With DFT-PBE, we obtain for RbMoRuAs2 (space group I-4m2) a mean atomic volume of 23 A^3/atom.
Calculations on NiTiGe (space group P4/nmm, No. 129) with MACE-MPA-0 (machine-learned potential) yield a c44 of 55.25 GPa, a Poisson's ratio (Hill) of 0.339, a longitudinal wave velocity of the polycrystalline aggregate of 5.540 km/s, a transverse wave speed cT in a polycrystalline solid of 2.734 km/s and a θD from the mean sound velocity of 377.7 K.
With MACE-MPA-0 (machine-learned potential), we obtain for CrBi₂O₆ (space group I4̄2m, No. 121) (remark: without LO-TO splitting) a highest-frequency Γ mode without LO–TO splitting of 886 cm^-1.
Calculations on Al₂Nb₃Hf₃C₄ (space group P3m1, No. 156) (8 GPa) with DFT-PBE yield a DOS within ~0.4 eV of EF of 0.304 states/eV per atom.
Calculations on NiCo₃Si₈ (space group C2/m, No. 12) ((001) biaxial strain, ε = -1%) with DFT-PBEsol yield a mean atomic volume of 12 A^3/atom.
Calculations on FeCrNa₂F₆ (space group C2/m, No. 12) ((001) biaxial strain, ε = -1%) with CHGNet 0.3.0 (machine-learned potential) yield an E_strain of 0.576 meV per atom and a mean in-plane stress σ∥ (positive = tensile) of -0.801 GPa.
With DFT-PBE, we obtain for ZnMgCaN₂ (space group P2/c, No. 13) (remark: without LO-TO splitting) a highest-frequency Γ mode without LO–TO splitting of 547 cm^-1.
With MACE-MPA-0 (machine-learned potential), we obtain for NbTa2Ge2Si4 (space group C2) a mean atomic volume of 15 A^3/atom.
With DFT-PBE, we obtain for Ti₂ZrPb₃O₉ (space group Pm, No. 6) a ΔHf of -2.4 eV atom⁻¹.
With RPBE, we obtain for Mg₂GeSiO₆ (space group Cc, No. 9) a hole eff. mass (directional harmonic avg.) of 3.889 m₀.
Calculations on PtZrS₄ (space group P2/m, No. 10) ((100) biaxial strain, ε = +1.5%) with HSE06@PBE yield a computed E_gap of 1.3 eV.
Calculations on HfGeW₂O₁₀ (space group Pmm2, No. 25) ((001) biaxial strain, ε = -3%) with DFT-PBEsol (remark: doubtful: the gap is so narrow that the bands may be crossed or inverted) yield a computed E_gap of 0.1 eV.
With SevenNet-l3i5 (machine-learned potential), we obtain for AlNb2Mo3Co7 (space group R3m) a lowest ω_opt(Γ) (< 0 if imaginary) of 81.53 cm^-1.
Calculations on Li2ZrMoO4 (space group P-6m2) (-3% biaxial strain in the (0001) plane) with DFT-PBEsol (remark: doubtful) yield a mean in-plane stress σ∥ (positive = tensile) of -11.13 GPa.
With DFT-PBEsol, we obtain for ZrHfO₄ (space group I4̄m2, No. 119) (shear strain of +3% between the [110] and [001] directions) a lowest ω_opt(Γ) (< 0 if imaginary) of 125.2 cm^-1, a mean high-frequency relative permittivity of 4.334 and an isotropically averaged refractive index n(λ → ∞) of 2.082.
Calculations on YAlSe3 (space group R-3c) with SevenNet-l3i5 (machine-learned potential) yield a mean atomic volume of 23 A^3/atom.